Simulation summary

With r²SCAN, we obtain for Ga5Ir2 [C2/c, #15] an interband ε2 (3 eV) of 19 and an interband ε2 (5 eV) of 12.

Calculations on Hf4PRh12 [Im-3m, #229] with r²SCAN yield an interband ε2 (0.5 eV) of 58, an interband ε2 (0.75 eV) of 54, an interband ε2 (1 eV) of 29, an interband ε2 (1.25 eV) of 18, an interband ε2 (1.5 eV) of 21 and an interband ε2 (2 eV) of 21.

Calculations on CuGa4Ni3Y2 [P-4m2, #115] with r²SCAN yield an interband ε2 (3 eV) of 8.4 and an interband ε2 (5 eV) of 6.9.

Calculations on As2Pd5Sr2 [P4/mmm, #123] with r²SCAN yield an interband ε2 (3 eV) of 9.0 and an interband ε2 (5 eV) of 4.8.

With r²SCAN, we obtain for Ba2Ga5SnSr3 [P-6m2, #187] an interband ε2 (3 eV) of 13 and an interband ε2 (5 eV) of 5.3.

With r²SCAN, we obtain for Ag2Al3Y3 [Cmcm, #63] an interband ε2 (0.5 eV) of 74, an interband ε2 (0.75 eV) of 57, an interband ε2 (1 eV) of 42, an interband ε2 (1.25 eV) of 25, an interband ε2 (1.5 eV) of 19 and an interband ε2 (2 eV) of 13.

With r²SCAN, we obtain for Au11LaSn [C2/m, #12] an interband ε2 (0.5 eV) of 97, an interband ε2 (0.75 eV) of 79, an interband ε2 (1 eV) of 53, an interband ε2 (1.25 eV) of 39, an interband ε2 (1.5 eV) of 28 and an interband ε2 (2 eV) of 15.

Calculations on NaPd3Sn2 [P6mm, #183] with r²SCAN yield an interband ε2 (3 eV) of 7.5 and an interband ε2 (5 eV) of 6.0.